Computed values

Q: What does PET-OMat-S (machine-learned potential) give for hexagonal ordered FeCuIn0.5Al0.5 [P-6m2]?
A: The formation energy is 0.08 eV per atom.

Q: What does DFT (LDA) give for rhombohedral Ti4HfCN4 [R3m] (-0.75% biaxial strain in the (0001) plane)?
A: The volume is 9.6 Å³ per atom.

Task: estimate the DFT-PBE result for rhombohedral YSc2Ga2N5 [R-3m] (remark: doubtful: it includes the strain energy of another functional's geometry).
Answer: formation energy -1.03 eV per atom

Q: What does DFT-PBEsol give for orthorhombic Ti3Mo3Al4 [Amm2] (+3.38% shear strain between [001] and [100])?
A: The density of states within about 0.2 eV of the Fermi level is 0.436 states/eV per atom, the energy relative to the unstrained cell is 6.894 meV/atom and the shear stress is 4.214 GPa.